First-principles data

## the gas-phase ligand exchange TaBr5 + SiH(CH3)3 → TaHBr4 + SiBr(CH3)3
ωB97X-D3(BJ) results
Ta-H distance (new bond in the first product): 1.72 Å
Ta-H Mayer bond order (new bond in the first product): 0.95
Hirshfeld charge on the Ta in the first product: 0.47 e
Si-Br distance (new bond in the second product): 2.24 Å
Si-Br Mayer bond order (new bond in the second product): 1.06
Hirshfeld charge on the Si in the second product: 0.37 e